Computed values

Al8C3Si2Ge (Cm) | DFT-PBE | density of states within about 0.4 eV of the Fermi level: 0.194 states/eV per atom
trigonal TaSiC2 (#156), Al on the Si site (site 3 of 3), 1 in every 9 substituted | DFT (LDA) | density of states within about 0.4 eV of the Fermi level: 0.310 states/eV per atom
triclinic Al3Pt3PdGe (#1) | DFT (r2SCAN) | density of states within about 0.4 eV of the Fermi level: 0.222 states/eV per atom
cubic Sn2Ni3CoV2 (#224) | DFT-PBE | density of states within about 0.4 eV of the Fermi level: 1.241 states/eV per atom | spin polarisation near the Fermi level: 22.57 % | largest spin moment on one atom: 0.882 μB
MgNi4S8 (R-3m), neutral S vacancy (3-fold site), 26-atom cell | DFT (r2SCAN) (remark: doubtful) | density of states within about 0.4 eV of the Fermi level: 0.547 states/eV per atom
NbWS2Se2 (P-6m2), neutral W vacancy, 24-atom cell | DFT (LDA) | density of states within about 0.4 eV of the Fermi level: 0.742 states/eV per atom
rock-salt ZrN (#225), O on the N site, 1 in every 16 substituted | DFT-PBEsol | density of states within about 0.4 eV of the Fermi level: 0.311 states/eV per atom
δ′-NbN (#194), neutral missing N atom, periodic cell with 36 atoms | SCAN | density of states within about 0.4 eV of the Fermi level: 0.256 states/eV per atom
orthorhombic ordered Zr0.25Ti1.75N (#38), neutral missing Ti atom (site 3 of 4), periodic cell with 24 atoms | DFT-PBE | density of states within about 0.4 eV of the Fermi level: 0.649 states/eV per atom
trigonal Si2CGe (#156) | PBE+D3(BJ) | density of states within about 0.4 eV of the Fermi level: 0.225 states/eV per atom
orthorhombic Ag16Cd2Na9 (#65), small pair separation | DFT (r2SCAN) | density of states within about 0.4 eV of the Fermi level: 0.267 states/eV per atom
TiMnPd2Sb2 (R3m), neutral Pd-on-Ti antisite, 24-atom cell | DFT (LDA) | density of states within about 0.4 eV of the Fermi level: 0.411 states/eV per atom | spin polarisation near the Fermi level: 42.51 % | net spin moment of the cell: 16.02 μB | largest spin moment on one atom: 3.799 μB
rhombohedral ordered InAs0.25Sb0.75 (#160), neutral missing In atom (site 4 of 4), periodic cell with 32 atoms | DFT-PBE | density of states within about 0.4 eV of the Fermi level: 0.296 states/eV per atom
tetragonal CuSr2O2Br2 (#139), S on the Br site, 1 in every 10 substituted | PBE+D3(BJ) | density of states within about 0.4 eV of the Fermi level: 0.177 states/eV per atom
rhombohedral MoWTaN3 (#146), Bi on the W site, +0.75% (0001) epitaxial strain, dopant fraction 1/4 | WC | density of states within about 0.4 eV of the Fermi level: 0.439 states/eV per atom
tetragonal ordered Hf0.5Ti0.5N (#123), Sn on the Ti site, 1 in every 8 substituted | DFT (LDA) | density of states within about 0.4 eV of the Fermi level: 0.365 states/eV per atom